1. NaLi₃Pa₂Se₆ (C2/m, monoclinic): r2SCAN principal EFG component Vzz at the Na site 0.25 ×10²¹ V/m², electric field gradient asymmetry η at the sodium nucleus 0.35, magnitude of the Na quadrupole coupling constant 0.618 MHz, max. NQR freq. (Na) 0.315 MHz
2. La2NiZn (P21/m): r2SCAN Im ε_inter at ħω = 0.5 eV 78, Im ε_inter at ħω = 0.75 eV 56, Im ε_inter at ħω = 1 eV 47, Im ε_inter at ħω = 1.25 eV 34, Im ε_inter at ħω = 1.5 eV 25, Im ε_inter at ħω = 2 eV 16
3. SrPaMo2O8 (I-4): r2SCAN+U principal EFG component Vzz at the Sr site -0.071 ×10²¹ V/m², electric field gradient asymmetry η at the strontium nucleus 0.00, magnitude of the Sr quadrupole coupling constant 0.524 MHz, max. NQR freq. (Sr) 0.087 MHz
4. LaBi₃Mn₄O₁₂ (Pm, monoclinic): r2SCAN+U electron band mass 1.20 m_e